[HSE] LaTi2In3 (space group P4/mmm), on the lattice of LaSc2In3: magnetic moment = 0.54 μ_B/atom
[HSE] HfSnO4 (space group Cmmm), -2.25% isotropic strain within the (100) plane: computed min. direct gap = 4.351 eV
[HSE06+D3(BJ)] VSTe (space group P3m1), at the lattice parameters of SnSTe: magnetic moment = 0.49 μ_B/atom
[PET-MAD-S 1.6 (machine-learned potential)] BaSrAuGe (space group R3m) (remark: without LO-TO splitting): maximum zone-center phonon frequency (no LO-TO splitting) = 161 cm-1
[SevenNet-l3i5 (machine-learned potential)] La7GaO12 (space group P1): bulk elastic modulus = 90 GPa
[GGA-PBEsol] Sr3In4O9 (space group R32): bulk elastic modulus = 123 GPa
[HSEsol] Co3Cd2B2 (space group Cmmm): density of states N(E) averaged over approximately EF ± 0.2 eV = 0.237 states/eV per atom, spin polarization near the Fermi level = -26.28 %, maximum site-projected spin moment = 1.926 μ_B
[GGA-PBEsol] SrLa2Se2F4 (space group I4/mmm): elastic tensor component C13 = 61.04 GPa, elastic tensor component C33 = 124.0 GPa, elastic tensor component C44 = 43.82 GPa, Voigt-Reuss-Hill Poisson ratio ν_VRH = 0.282, longitudinal wave velocity of the polycrystalline aggregate = 4.908 km/s, polycrystalline transverse sound velocity = 2.703 km/s
[GGA-PBEsol] Pt2Mo-type VNi2 (space group Immm): ρ(300 K) = 13.8 uOhm cm
[r²SCAN] Ti2Ni (space group I4/mmm): ρ(300 K) = 19.6 uOhm cm
[rVV10] VF2Cl2 (space group P2/c), 3 GPa: lowest optical phonon frequency at Γ (imaginary shown as negative) = 73.05 cm-1
[optB88-vdW] HfTiZn (space group P4/nmm) (remark: doubtful: it includes the strain energy of another functional's geometry): enthalpy of formation = -0.16 eV/atom
[PBEsol+SOC] VZn3 (space group P63/mmc): density of states N(E) averaged over approximately EF ± 0.2 eV = 0.553 states/eV per atom, maximum site-projected spin moment = 0.821 μ_B, magnitude of the largest atomic orbital magnetic moment = 0.012 μ_B
[GGA-PBEsol] Cr5Pt (space group Cmmm) (remark: doubtful): volume = 12.3 Å3/atom
[LDA] MnFeIrSn (space group Pmmm): magnetic moment = 1.05 μ_B/atom
[HSE] chalcopyrite zinc silicon arsenide: computed min. direct gap = 1.799 eV [lab value: smallest direct gap 2.13 eV (300 K, A transition, electroreflectance)]